Computed values

| Formula | System | Theory | Remark | Result |
|---|---|---|---|---|
| Ru(0001) (clean surface) | reaction RuO4 → RuO3* + O* at a full inhibitor layer of CF3COOH (bound by CF3COOH → C2O2F3* + ½ H2; 6.3 per nm²), 1.57 nm² cell | rev-vdW-DF2//r²SCAN+rVV10 | not checked against measurements; the inhibitors move aside, over an unknown barrier; the top may be a constrained point on the way into the layer | transition-state level, with the zero of energy at the separated reactants 2.94 eV; ΔE‡ shift of the TS level by the inhibitor (inhibited − uninhibited, best site on each) 7.48 eV |
| OH-terminated amorphous SiO2 (4.1 OH nm⁻²) | reaction Mo(cht)(CO)3 → Mo(cht)(CO)2* + CO (Mo(cht)(CO)3 = tricarbonyl(cycloheptatriene)molybdenum) at a full inhibitor layer of trimethoxy(propyl)silane (bound by Si(nPr)(OMe)3 + H* → SiC5H13O2* + CH4O; 2.8 per nm²), 1.45 nm² cell | optB88-vdW//r²SCAN+rVV10 | not checked against measurements; a structure isn't fully relaxed; from a constrained structure, not a true saddle; one patch of a glass that a learned potential made; the slab has a lower form | transition-state level, with the zero of energy at the separated reactants 4.08 eV; energy barrier with respect to the adsorbed state 4.88 eV; ΔE‡ shift of the TS level by the inhibitor (inhibited − uninhibited, best site on each) 3.67 eV |
| amorphous Al2O3 with 7.2 OH per nm² | reaction [CH3S]* + MoO2Cl2 → Cl* + [CH3S]MoO2Cl at a full inhibitor layer of methanethiol (bound by MeSH + OH* → CH3S* + H2O; 4.5 per nm²), 1.11 nm² cell | rev-vdW-DF2//r²SCAN+rVV10 | not checked against measurements; an unconfirmed saddle; one patch of a glass that a learned potential made; the slab has a lower form | transition-state level, with the zero of energy at the separated reactants -0.26 eV; energy barrier with respect to the adsorbed state 0.72 eV |
| amorphous Si3N4 with 4.3 NH2 and 4.3 NH per nm² | reaction [C11H19O2]* + MoCl5 → Cl* + [C11H19O2]MoCl4 at a full inhibitor layer of 2,2,6,6-tetramethyl-3,5-heptanedione (enol) (bound by Hthd + NH2* → C11H19O2* + NH3; 1.7 per nm²), 1.16 nm² cell | r²SCAN+rVV10 | not checked against measurements; a structure isn't fully relaxed; from a constrained structure, not a true saddle; its edge-sharing tetrahedra may be unusually reactive; one patch of a glass that a learned potential made; the slab has a lower form | transition-state level, with the zero of energy at the separated reactants 4.44 eV |